Simulation summary

Calculations on Zn2Be3O5 in No. 36 with r2SCAN+rVV10 yield a formation energy of -2.4 eV/atom.
Calculations on TbCu4Ag in No. 216 with r²SCAN yield a formation energy of -0.2 eV/atom.
Calculations on ScNiB3 in P-6m2 with r²SCAN yield a net magnetic moment of 0.0 μB/atom.
Calculations on the (110) surface of Pd2ZnAl in Fm-3m with r²SCAN yield a work function of 4.8 eV.
With r2SCAN+rVV10, we obtain for Y5GaTe4 in No. 12 a volume of 29 Å³/atom.
Calculations on ZnAuF7 in No. 51 with HSE yield a calculated least direct gap of 3.53 eV and a calculated band gap with spin-orbit coupling of 3.20 eV.
With r²SCAN, we obtain for NiTi(PO4)2 in C2/m a formation energy of -2.4 eV/atom.
Calculations on the (11-23) surface of LiB2 in P6/mmm with r²SCAN yield a surface energy of 0.4 J/m2.
With RPBE, we obtain for the Ba3Al12S20(010) surface in No. 31 (remark: relaxed again to a volume 8% larger than its try's) an adsorption energy of NH by RPBE of -1.49 eV.
With r²SCAN, we obtain for LiTiZn2 in Fm-3m (remark: the magnetic order is undecided) a net magnetic moment of 0.0 μB/atom.
Calculations on HfZr2Al12C12 in P-3m1 with HSE yield a calculated band gap of 0.0 eV.
Calculations on Zn5Sb4O15 in No. 158 with r²SCAN yield a volume of 11 Å³/atom.
With r²SCAN, we obtain for Zr12Sn2TcSiO32 in Fmm2 (temperature: 700, phases: crystal) a volume of the crystal at 700 K, by ab initio dynamics of 11.40 Å³ per atom.
With r²SCAN, we obtain for the (02-21) surface of SrPbGaTaO6 in R3 a surface energy of 1.0 J/m2.
With HSE, we obtain for Hg4BeSe5 in No. 82 a calculated band gap of 0.6 eV.
Calculations on NaCuTiO3 in No. 12 with HSE yield a calculated least direct gap of 3.36 eV.
Calculations on Ac2Pd6Si in P4mm with r²SCAN yield a volume of 20 Å³/atom.
Calculations on ScTcC2 in No. 160 with r²SCAN yield a shear modulus of 174 GPa and a Young's modulus of 427 GPa.
Calculations on BiAsO4 in I41/a with r²SCAN yield a hole self-trapping energy of 0.18 eV and a depth of the self-trapped hole's level of 1.55 eV.
With r²SCAN, we obtain for the MnFe3Ga(21-1) surface in No. 11 a work function of 4.5 eV.
Calculations on the M'-type gadolinium tantalate(010) surface (against: SiC) with r²SCAN yield a semilocal ionisation energy of 7.76 eV and a semilocal electron affinity of 3.26 eV.
With r²SCAN, we obtain for orthorhombic holmium aluminate (remark: 4f moments left out) a net magnetic moment of 0.0 μB/atom.
Calculations on trivanadium heptoxide in No. 139 with r²SCAN yield a volume of 12 Å³/atom.
With r2SCAN+rVV10, we obtain for KAuTe in No. 194 a shear modulus of 18 GPa and a Young's modulus of 46 GPa.
With r²SCAN, we obtain for K3TlNbO3F3 in P4mm an electronic permittivity by r2SCAN of 3.29.
With r²SCAN, we obtain for RuNbO4 in No. 109 a formation energy of -2.1 eV/atom.
Calculations on Li3Ag4CuCd4In8S20 in No. 82 with DD-r2SCANH with spin-orbit coupling yield an excess of the least direct gap over the band gap by DD-r2SCANH of 0.00 eV.
With r²SCAN, we obtain for strontium ferrate(VI) in No. 141 a net magnetic moment of 0.0 μB/atom.
With r²SCAN, we obtain for Sc7Hf12TiMo4N24 in No. 1 a net magnetic moment of 0.0 μB/atom.
With HSE06 with spin-orbit coupling, we obtain for Cd3BeTe4 in P63mc an excess of the least direct gap over the band gap by HSE06 with spin-orbit coupling of 0.00 eV and a narrowing of HSE06's band gap by spin-orbit coupling of 0.30 eV.
Calculations on the Hf5Ge3B(21-30) surface in No. 193 with r²SCAN yield a surface energy of 1.9 J/m2.
With r²SCAN, we obtain for Ti5Fe4Hg2 in No. 139 a formation energy of -0.1 eV/atom.